Simulation summary

## bare W(110) surface, reaction CH3S* + H2 → MeSH + H* at a full inhibitor layer of methanethiol (bound by MeSH → CH3S* + ½ H2; 8.1 per nm²), 1.48 nm² cell, gas at 10 Pa
transition-state theory on optB88-vdW//r2SCAN+rVV10 results
remark: r2SCAN+rVV10 missed its lab check on layers' densities and losses; a higher saddle may lie on the way; the loss may only thin the layer
log10 of the net rate per site in s⁻¹, ignoring competing reactions (150 °C): -13.7
log10 of the net rate per site in s⁻¹, ignoring competing reactions (250 °C): -10.5
log10 of the net rate per site in s⁻¹, ignoring competing reactions (350 °C): -8.3
log10 of the net rate per site in s⁻¹, ignoring competing reactions (450 °C): -6.7

## clean TiN(100), reaction [C4H9S]* + MoCl5 → Cl* + [C4H9S]MoCl4* at a full inhibitor layer of butanethiol (bound by BuSH → C4H9S* + ½ H2; 5.6 per nm²), 1.78 nm² cell, gas at 10 Pa
transition-state theory on r2SCAN+rVV10 results
remark: not checked against measurements; from a constrained structure, not a true saddle; the adsorbed precursor is ionized, so this holds only at about one per cell; the reference layer relaxed to a lower form; the top may be a constrained point on the way into the layer; the top of the way in, as none of the reaction's own was located; with estimated vibrations
log10 of the prefactor of the reaction from the adsorbed state in s⁻¹ (400 °C): 10.8

## amorphous HfO2 surface bearing 6.7 OH groups per nm², reaction [CH3S]* + HfCl4 → Cl* + [CH3S]HfCl3 at a full inhibitor layer of methanethiol (bound by MeSH + OH* → CH3S* + H2O; 3.3 per nm²), less one molecule per cell,, 1.19 nm² cell, gas at 10 Pa
transition-state theory on ωB97M-V//r2SCAN+rVV10 results
remark: not checked against measurements; in the adsorbed product the ligand only bridges to the surface; one patch of a glass that a learned potential made; with estimated vibrations
Arrhenius activation energy of desorption of the gaseous product (250 °C): 1.70 eV
log10 of the rate constant of desorption of the gaseous product in s⁻¹ (250 °C): 2.7

## amorphous SiO2 surface bearing 4.1 OH groups per nm², reaction O-H* + Ru(EtCp)2 → O-Ru(EtCp)* + EtCpH (Ru(EtCp)2 = bis(ethylcyclopentadienyl)ruthenium) at a full inhibitor layer of phenylphosphonic acid (bound by PhPO3H2 + OH* → PC6H6O3* + H2O; 3.4 per nm²), less one molecule per cell,, 1.45 nm² cell, gas at 10 Pa
transition-state theory on HSE06-D3(BJ)//r2SCAN+rVV10 results
remark: not checked against measurements; from a constrained structure, not a true saddle; one patch of a glass that a learned potential made; the slab has a lower form; with estimated vibrations
Arrhenius activation energy of the reaction from the adsorbed state (250 °C): 2.58 eV
log10 of the rate constant of the reaction from the adsorbed state in s⁻¹ (250 °C): -13.8
log10 of the reaction probability per collision (250 °C): -25.3